Q: What does r²SCAN give for polar orthorhombic (Pca21) Hf0.5Zr0.5O2 with Ce on 6.25% of the cation sites ((111) film at +3% biaxial strain, one quasi-random Hf15Zr15Ce2O64 cell) (remark: not checked against measurements)?
A: The mean static permittivity (at fixed strain) is 31.5, the static permittivity normal to the film (at fixed strain) is 30.0, the mean optical permittivity is 4.97, the static permittivity along the long axis a (at fixed strain) is 22.7, the static permittivity along b (at fixed strain) is 33.9 and the static permittivity along the polar axis c (at fixed strain) is 38.0.

Q: What does LDA give for polar o-HfO2 with 6.25% of the cations replaced by Gd and 1.56% of the O sites left vacant as compensation (no applied stress, one SQS realization with cell contents Hf30Gd2O63)?
A: The mean static permittivity (at fixed strain) is 21.4, the static permittivity along the long axis a (at fixed strain) is 19.0, the static permittivity along b (at fixed strain) is 23.1 and the static permittivity along the polar axis c (at fixed strain) is 22.1.

Task: estimate the GGA-PBEsol result for polar o-Hf0.5Zr0.5O2 with 3.12% of the cations replaced by Sr and 1.56% of the O sites left vacant as compensation ((111)-oriented film at +3% biaxial strain, single Zr16Hf15SrO63 special quasirandom structure) (remark: not checked against measurements).
Answer: mean static permittivity (at fixed strain) 30.6, static permittivity normal to the film (at fixed strain) 29.8, mean optical permittivity 5.24, static permittivity along the long axis a (at fixed strain) 24.2, static permittivity along b (at fixed strain) 32.2 and static permittivity along the polar axis c (at fixed strain) 35.5

Q: What does r²SCAN+rVV10 give for polar orthorhombic (Pca21) ZrO2 with Al on 6.25% of the cation sites and compensating vacancies on 1.56% of the O sites ((111) film at -1% biaxial strain, one quasi-random Zr30Al2O63 cell) (remark: not checked against measurements; the polar phase is strongly distorted)?
A: The mean static permittivity (at fixed strain) is 32.7, the static permittivity normal to the film (at fixed strain) is 32.9, the mean optical permittivity is 4.93, the static permittivity along the long axis a (at fixed strain) is 20.6, the static permittivity along b (at fixed strain) is 28.3 and the static permittivity along the polar axis c (at fixed strain) is 49.3.